Computed values

Compound & Space group & Method & Calculated direct gap E$_g$,dir [eV] \\
\hline
CsGeSbBr$_6$ & P312 & HSE06 & 3.521 \\